{"compound": "gaseous Bi(NH2)3", "system": "name: triamidobismuth", "method": "binary-encounter-Bethe (BEB) theory on G0W0 levels//ωB97X-D3(BJ)", "remark": "this method missed its lab check", "maximum total electron-impact ionization cross section [Å²]": 13.7}